Simulation summary

Ca+Si co-substituted AlN in the zinc blende structure (cation site fractions: Ca 4.17%, Si 4.17%), no applied stress, one SQS realization with cell contents Al44Ca2Si2N48 by r2SCAN+rVV10 (remark: not checked against measurements) -> total energy relative to the wurtzite structure 63.5 meV per formula unit
Zn+V co-substituted AlN in the zinc blende structure (cation site fractions: Zn 25%, V 12.5%), no applied stress, one SQS realization with cell contents Al30Zn12V6N48 by HSE06 on r2SCAN+rVV10 geometries (remark: not checked against measurements) -> total energy relative to the wurtzite structure 39.1 meV per formula unit
yttrium-doped Al0.83Sc0.17N, rocksalt phase, doping level 8.33% of cation sites, no applied stress, one SQS realization with cell contents Al36Sc8Y4N48 by PBEsol (remark: the same calculation in r2SCAN+rVV10 missed its lab check) -> total energy relative to the wurtzite structure 142.5 meV per formula unit
zincblende Zn0.67Mg0.33O with 12.5% Ga and 6.25% charge-compensating vacancies on the cation sublattice, no applied stress, one SQS realization with cell contents Zn23Mg16Ga6O48 by r²SCAN (remark: not checked against measurements) -> total energy relative to the wurtzite structure 43.1 meV per formula unit
zincblende GaN with 12.5% Sc cation substitution, no applied stress, one SQS realization with cell contents Ga42Sc6N48 by r²SCAN (remark: not checked against measurements) -> total energy relative to the wurtzite structure 29.0 meV per formula unit
zinc blende AlN with Sc on 33.3% of the cation sites, stress-free, one quasi-random Al32Sc16N48 cell by PBEsol (remark: not checked against measurements) -> total energy relative to the wurtzite structure 50.6 meV per formula unit
layered hexagonal (held flat) ZnO with Sr on 16.7% of the cation sites, stress-free, one quasi-random Zn40Sr8O48 cell by LDA (remark: not checked against measurements) -> total energy relative to the wurtzite structure 137.1 meV per formula unit
rock salt Ga0.75Sc0.25N with compensating vacancies on 2.08% of the cation sites and compensating vacancies on 2.08% of the N sites, no applied stress, one SQS realization with cell contents Ga35Sc12N47 by LDA (remark: the same calculation in r2SCAN+rVV10 missed its lab check) -> total energy relative to the wurtzite structure 359.5 meV per formula unit